DFT results

compound, space group, system, method, remark, result
Ba3Sr2Pt, Immm, "(100) surface, 8.8 Å film", r2SCAN meta-GGA, -, work function 2.43 eV
MnFe2Ni2, R-3m, "(0001) surface, 12.0 Å film", DFT-LDA, doubtful: it includes the strain energy of another functional's geometry, surface energy per unit area 2.73 J/m2
LaPt4Ge12, "Im-3, #204", "neutral native germanium interstitial, 34-atom host supercell, chemical potentials taken from the elemental phases", r2SCAN meta-GGA, -, defect formation enthalpy ΔHf 1.29 eV
Nb2AsP (010), "Imm2, #44", 5.1 Å thick film, r2SCAN meta-GGA, -, work function 4.61 eV
HfNi5RuZn, Amm2, -, r2SCAN meta-GGA, -, theoretical band gap 0.00 eV
LiNbOsSn (110), "F-43m, #216", 6.7 Å thick film, HSE06 hybrid DFT, -, work function 3.98 eV
Hf6CN5 (010), "Cmmm, #65", 6.8 Å thick film, GGA-PBEsol, -, surface energy per unit area 1.55 J/m2
Ta2Se, "P4/nmm, #129", "selenium-site nitrogen, substituted fraction x = 1/8", r²SCAN+rVV10, -, lattice constant a 3.330 Å; lattice parameter c 10.05 Å; average distance from the impurity site to the 5 nearest atoms 2.199 Å; change in average atomic volume -1.567 %
In3Al3GaP2As5, "Cm, #8", -, MACE-MPA-0 (machine-learned potential), -, atomic volume 25.1 Å³ per atom
ScZrIrAg, "F-43m, #216", "neutral iridium-site vacancy, 32-atom host supercell, chemical potentials taken from the elemental phases", mBEEF, doubtful: the cell isn't fully relaxed, defect formation enthalpy ΔHf 2.91 eV
famatinite Cu3SbS4, -, "antimony-site bismuth, substituted fraction x = 1/4", r2SCAN meta-GGA, -, "near-Fermi-level density of states (DOS, window half-width ≈ 0.4 eV) 0.361 states/eV per atom"
Nb2Mn2FeAl, "Cmcm, #63", -, PET-OMat-S (machine-learned potential), -, "speed of sound (shear waves, polycrystal) 3.262 km/s; θD from the mean sound velocity 451.9 K"